At the optB88-vdW//rev-vdW-DF2 level, CH₃CHCH₂ on θ-CuAl₂(101), Al/Cu termination (remark: the same calculation in rev-vdW-DF2 missed its lab check) shows an adsorption energy (negative if bound) of -0.47 eV and a formation energy (against CH4(g) and H2(g)) of 2.33 eV.
According to rev-vdW-DF2, AlCl3 adsorbed on Al-terminated RuAl(100) precovered with 1.9 chd per nm² (1.61 nm² cell, chd: 1,3-cyclohexadiene) (remark: this method missed its lab check on clean surfaces) has an adsorption energy (negative if bound) of -2.70 eV.
At the optB88-vdW//rev-vdW-DF2 level, AlH3(N(CH3)3) adsorbed on Al-terminated γ-TiAl(110) precovered with 3.7 CH3CH(CH3)O per nm² (1.37 nm² cell) (remark: the same calculation in rev-vdW-DF2 missed its lab check on clean surfaces; the layer rearranges into a higher form than its reference, and a lower one may exist; it may split as it lands; the search may have missed a lower arrangement of the layer) shows an adsorption energy (negative if bound) of -0.71 eV and a change in adsorption energy from the clean surface (positive if weaker) of 1.11 eV.
According to r2SCAN+rVV10, CoCp(CO)2 adsorbed on GaN(0001), with OH on three in four of the top Ga atoms and H2O on the rest (undissociated, 0.95 molecules/nm²) (remark: not checked against measurements; the slab has an unscreened polarization field; the surface is metastable, as it has a lower form) has an adsorption energy (negative if bound) of -0.65 eV.
At the RPBE//rev-vdW-DF2 level, RuCl₂(CO)₃ adsorbed on Ru(0001) already carrying 15.7 Zn adatoms per square nanometre (supercell area of 1.02 nm²) (remark: the same calculation in rev-vdW-DF2 missed its lab check on clean surfaces; it may split as it lands) shows an adsorption energy (negative if bound) of -0.73 eV.
According to vdW-DF2, W(CO)₆ on θ-TaN(0001) with a full NH layer in place of the next N layer (undissociated, 1.12 molecules/nm²) (remark: not checked against measurements; an idealized termination) has an adsorption energy (negative if bound) of -0.43 eV.
At the optB88-vdW//rev-vdW-DF2 level, H₂/Al-terminated Al₃Ta(110) with an I precoverage of 6.5 nm⁻² (supercell area of 1.4 nm²) (remark: the same calculation in rev-vdW-DF2 missed its lab check on clean surfaces; the layer has a lower arrangement that the search missed) shows an adsorption energy (negative if bound) of -0.07 eV and a change in adsorption energy from the clean surface (positive if weaker) of 0.00 eV.
At the r2SCAN+rVV10 level, EtSH adsorbed on hydroxylated α-Al2O3(0001), with 5.1 terminal OH and 5.1 bridging OH per nm² (coverage 0.73 per nm², intact) (remark: not checked against measurements) shows an adsorption energy (negative if bound) of -0.69 eV.
According to RPBE-D3//r2SCAN+rVV10, EtSH adsorbed on diamond(111), with one H on each top C atom (undissociated, 1.14 molecules/nm²) (remark: not checked against measurements) has an adsorption energy (negative if bound) of -0.31 eV.
According to RPBE//rev-vdW-DF2, CoCl2 adsorbed on Al/Co-terminated CoAl(110) precovered with 14.3 Al per nm² (0.91 nm² cell) (remark: the same calculation in rev-vdW-DF2 missed its lab check on clean surfaces; an adsorbed state may be short-lived; it may split as it lands) has an adsorption energy (negative if bound) of -3.60 eV.
According to optB88-vdW//rev-vdW-DF2, Ti(N(CH3)2)2Cl2 adsorbed on Si-terminated C54-TiSi2(111) precovered with 7.3 CH3 per nm² (supercell area of 1.36 nm²) (remark: the same calculation in rev-vdW-DF2 missed its lab check on clean surfaces; the surface itself rearranges; the layer rearranges into a lower form than its reference; an adsorbed state may be short-lived; the layer has a lower arrangement that the search missed; may include a further rebuilding of the surface) has an adsorption energy (negative if bound) of -0.56 eV.
According to RPBE//rev-vdW-DF2, CH₃CH₂OH on Ir(111) + 2.5 Me-amd/nm² precoverage (1.61 nm² cell, Me-amd: N,N'-dimethylacetamidinate) (remark: the same calculation in rev-vdW-DF2 missed its lab check on clean surfaces) has an adsorption energy (negative if bound) of 0.09 eV.
At the rev-vdW-DF2 level, MoHCp(CO)3 adsorbed on Mo(110) precovered with 11.4 H per nm² (1.75 nm² cell) (remark: this method missed its lab check on clean surfaces; it may split as it lands) shows an adsorption energy (negative if bound) of -4.56 eV.
According to RPBE-D3//r2SCAN+rVV10, N₂H₄ adsorbed on the hydroxylated (010) surface of β-Ga₂O₃ bearing 5.8 terminal OH/nm² and 5.8 bridging OH/nm² (undissociated, 0.73 molecules/nm²) (remark: not checked against measurements) has an adsorption energy (negative if bound) of -1.37 eV.
According to rev-vdW-DF2//r2SCAN+rVV10, adsorbed Si₂H₆ on clean InP(110) (undissociated, 0.68 molecules/nm²) (remark: the same calculation in r2SCAN+rVV10 missed its lab check) has an adsorption energy (negative if bound) of -0.54 eV.
According to HSE06-D3//r2SCAN+rVV10, dicobalt hexacarbonyl tert-butylacetylene adsorbed on Ge(100)-(2×1), with one Cl on each dimer atom (coverage 0.78 per nm², intact) (remark: not checked against measurements) has an adsorption energy (negative if bound) of -0.67 eV.
At the RPBE//rev-vdW-DF2 level, Si₂Cl₆ on the Ni-terminated (100) surface of δ-Ni₂Si (axes b < a < c) bearing 13.4 Si atoms per nm² (supercell area of 1.05 nm²) (remark: the same calculation in rev-vdW-DF2 missed its lab check on clean surfaces) shows an adsorption energy (negative if bound) of 0.43 eV.
At the optB88-vdW//rev-vdW-DF2 level, CH₃F adsorbed on Al-terminated D023-ZrAl₃(110) (remark: the same calculation in rev-vdW-DF2 missed its lab check) shows an adsorption energy (negative if bound) of -0.33 eV and a formation energy (against CH4(g), HF(g) and H2(g)) of 0.75 eV.
At the ωB97M-V//r2SCAN+rVV10 level, In(acac)3 adsorbed on hydroxylated bixbyite In2O3(111), with 3.4 bridging OH per nm² (undissociated, 0.56 molecules/nm²) (remark: not checked against measurements; partly dissociated, with a bond stretched by over 18%; a bond of the surface opens) shows an adsorption energy (negative if bound) of -2.71 eV.
According to RPBE//rev-vdW-DF2, Mo(C₆H₆)₂* on C₆H₆-precovered Si-terminated t-MoSi₂(112) (1.2 C₆H₆ per nm²) (supercell area of 1.65 nm²) (remark: the same calculation in rev-vdW-DF2 missed its lab check on clean surfaces; an adsorbed state may be short-lived) has an adsorption energy (negative if bound) of 0.61 eV and a change in adsorption energy from the clean surface (positive if weaker) of 0.43 eV.
At the RPBE//rev-vdW-DF2 level, WOF4 adsorbed on Si-terminated tetragonal WSi2(112) precovered with 7.2 H per nm² (1.24 nm² cell) (remark: the same calculation in rev-vdW-DF2 missed its lab check on clean surfaces) shows an adsorption energy (negative if bound) of 0.06 eV.
According to RPBE-D3//r2SCAN+rVV10, EtOH adsorbed on fluorinated rutile GeO2(110), with 5.6 terminal F and 5.6 bridging F per nm² (coverage 0.93 per nm², intact) (remark: not checked against measurements; the gap nearly closes, so it's sensitive to the cell and method; depends on the slab's thickness) has an adsorption energy (negative if bound) of -0.42 eV.
According to RPBE//rev-vdW-DF2, CO adsorbed on Rh(211) already carrying 5.6 C adatoms per square nanometre (supercell area of 1.07 nm²) (remark: the same calculation in rev-vdW-DF2 missed its lab check on clean surfaces; the surface itself rearranges; the layer has a lower arrangement that the search missed) has an adsorption energy (negative if bound) of -1.76 eV and a change in adsorption energy from the clean surface (positive if weaker) of 0.00 eV.
According to rev-vdW-DF2, MoOCl₄ adsorbed on Si-terminated Mo₃Si(110) with 8.9 × 10¹⁴ atoms/cm² of predeposited Si (supercell area of 1.35 nm²) (remark: this method missed its lab check on clean surfaces; an adsorbed state may be short-lived; it may split as it lands) has an adsorption energy (negative if bound) of -2.00 eV.
According to rev-vdW-DF2, HBr on Cl-precovered Cu(100) c(2×2) (0.5 ML Cl, fourfold hollow sites) (undissociated, 0.99 molecules/nm²) (remark: not checked against measurements) has an adsorption energy (negative if bound) of -0.16 eV.
According to RPBE//rev-vdW-DF2, Co(acac)3 adsorbed on Co/Si-terminated CoSi(100) precovered with 2.6 CH3 per nm² (1.56 nm² cell, acac: acetylacetonate) (remark: the same calculation in rev-vdW-DF2 missed its lab check on clean surfaces) has an adsorption energy (negative if bound) of 1.42 eV and a change in adsorption energy from the clean surface (positive if weaker) of 0.62 eV.
According to RPBE-D3//r2SCAN+rVV10, SiMe4 adsorbed on fluorinated rutile SnO2(110), with 4.7 terminal F and 4.7 bridging F per nm² (undissociated, 0.78 molecules/nm²) (remark: not checked against measurements; the gap nearly closes, so it's sensitive to the cell and method; depends on the slab's thickness; at best metastable, as a reacted form is lower in r2SCAN+rVV10) has an adsorption energy (negative if bound) of -0.49 eV.
At the RPBE-D3//r2SCAN+rVV10 level, NO adsorbate on a bare β-Si₃N₄(0001) slab (undissociated, 0.67 molecules/nm²) (remark: not checked against measurements; the surface is metastable, as it has a lower form) shows an adsorption energy (negative if bound) of -1.72 eV.
According to rev-vdW-DF2, Al(CH₃)₂Cl on the Al/Sc-terminated (111) surface of Al₃Sc at an initial N(CH₃)₂ coverage of 4.3 nm⁻² (supercell area of 1.16 nm²) (remark: this method missed its lab check on clean surfaces; the surface itself rearranges; the layer rearranges into a higher form than its reference, and a lower one may exist; an adsorbed state may be short-lived) has an adsorption energy (negative if bound) of -1.25 eV and a change in adsorption energy from the clean surface (positive if weaker) of 0.18 eV.
At the RPBE-D3//r2SCAN+rVV10 level, SiMe2(NMe2)2 adsorbed on hydroxylated monoclinic HfO2(001), with 7.6 bridging OH per nm² (undissociated, 0.95 molecules/nm²) (remark: not checked against measurements) shows an adsorption energy (negative if bound) of -1.06 eV.
According to rev-vdW-DF2, CH3 adsorbed on Si-terminated CoSi2(111) precovered with 3.4 (EtCp) per nm² (1.49 nm² cell) (remark: this method missed its lab check on clean surfaces; the layer has a lower arrangement that the search missed) has an adsorption energy (negative if bound) of -2.21 eV.
At the optB88-vdW//rev-vdW-DF2 level, Ni(CO)₄ on the Al/Ni-terminated (110) surface of NiAl at an initial CO coverage of 4.3 nm⁻² (supercell area of 0.94 nm²) (remark: the same calculation in rev-vdW-DF2 missed its lab check on clean surfaces; an adsorbed state may be short-lived; it may split as it lands) shows an adsorption energy (negative if bound) of -1.39 eV and a change in adsorption energy from the clean surface (positive if weaker) of 0.27 eV.